DFT results

## InS, freestanding sheet, +2.4% uniaxial strain along the shortest lattice vector, other dimensions fixed
r2SCAN results
calculated energy band gap: 2.1 eV